Computed values

* Ba<sub>3</sub>Mg<sub>2</sub>Bi<sub>2</sub>Sb<sub>2</sub> (space group C2/m): r²SCAN+rVV10 formation energy -1.0 eV per atom
* CoIr (space group I4<sub>1</sub>/amd): DFT (r2SCAN) plasma frequency 5.59 eV, rms Fermi velocity 4.04 ×10⁵ m/s, resistivity times mean free path 6.90 ×10⁻¹⁶ Ω m², lowest plasma frequency 5.23 eV, highest plasma frequency 5.76 eV, resistivity times mean free path along best axis 6.63 ×10⁻¹⁶ Ω m²
* Rb<sub>2</sub>PbSi<sub>3</sub>O<sub>9</sub> (space group P6<sub>3</sub>/m): DFT (r2SCAN) nearest neighbours (Si–O) 1.60 Å, nearest neighbours (Pb–O) 2.14 Å, nearest neighbours (Rb–O) 2.90 Å
* Cr<sub>6</sub>BC<sub>3</sub> (space group Amm2): DFT (r2SCAN) formation energy 0.0 eV per atom
* Mg2InTaN4 (space group I-42m): DFT (r2SCAN) energy above hull 66 meV/atom, cohesive energy 5.07 eV/atom, density 6.06 g/cm³, formation energy with spin-orbit coupling -0.950 eV/atom
* TaRhPtCu (space group I-4m2): DFT (r2SCAN) plasma frequency 5.32 eV, rms Fermi velocity 6.47 ×10⁵ m/s, resistivity times mean free path 11.6 ×10⁻¹⁶ Ω m², lowest plasma frequency 4.49 eV, highest plasma frequency 6.69 eV, resistivity times mean free path along best axis 7.33 ×10⁻¹⁶ Ω m²
* La<sub>2</sub>Pd<sub>5</sub>Ga<sub>4</sub> (space group Fmmm): DFT (r2SCAN) electrons per atom (filled shells, Ga 4s) 1.2, band centre from the Fermi level (filled shells, Ga 4s) -6.88 eV, electrons per atom (filled shells, Ga 4p) 2.1, band centre from the Fermi level (filled shells, Ga 4p) -3.06 eV
* Na<sub>4</sub>Sb<sub>3</sub>AsSe<sub>8</sub> (space group R-3m): r²SCAN+rVV10 electrons per atom (filled shells, Se 4p) 4.7, band centre from the valence band top (filled shells, Se 4p) -2.46 eV
* Na<sub>6</sub>(SO<sub>4</sub>)<sub>2</sub>IF (space group Fm-3m): DFT (r2SCAN) energy above hull 16 meV/atom, cohesive energy 4.08 eV/atom, density 2.95 g/cm³, formation energy with spin-orbit coupling -2.010 eV/atom
* La<sub>3</sub>Ni<sub>3</sub>Bi (space group P6<sub>3</sub>/m): DFT (r2SCAN) interband ε2 (0.5 eV) 34, interband ε2 (0.75 eV) 29, interband ε2 (1 eV) 25, interband ε2 (1.25 eV) 26, interband ε2 (1.5 eV) 25, interband ε2 (2 eV) 20
* K<sub>4</sub>TlPu<sub>3</sub>Se<sub>8</sub> (space group R-3m): r²SCAN+rVV10 field gradient Vzz (Tl) 1.63 ×10²¹ V/m², field gradient's asymmetry (Tl) 0.00
* Rb3Ti2Cl9 (space group Cmc21): r²SCAN+U+rVV10 shifted to the HSE06 gap refractive index at long wavelengths 1.77, electronic permittivity 3.15, refractive index at 589 nm 1.82, birefringence at long wavelengths 0.025, birefringence at 589 nm 0.046, onset of direct absorption at 1 per μm 2.64 eV
* CrPSe<sub>3</sub> (space group P2<sub>1</sub>/m): r²SCAN+rVV10 shifted to the HSE06 gap refractive index at long wavelengths 3.47, electronic permittivity 12.0, refractive index at 589 nm 3.68, birefringence at long wavelengths 1.120, birefringence at 589 nm 1.166, onset of direct absorption at 1 per μm 1.07 eV
* AuZr<sub>2</sub>O<sub>2</sub> (space group I4/mmm): DFT (r2SCAN) states at the Fermi level 0.43 per eV per atom
* Hf<sub>2</sub>ZrNiPd<sub>3</sub>As<sub>4</sub> (space group Pm): DFT (r2SCAN) electrons per atom (filled shells, Pd 4d) 9.2, band centre from the Fermi level (filled shells, Pd 4d) -3.90 eV, electrons per atom (filled shells, As 4s) 1.5, band centre from the Fermi level (filled shells, As 4s) -12.12 eV, electrons per atom (filled shells, As 4p) 3.7, band centre from the Fermi level (filled shells, As 4p) -4.26 eV
* YOs<sub>2</sub>Si<sub>2</sub> (space group I4/mmm): DFT (r2SCAN) bulk modulus 176 GPa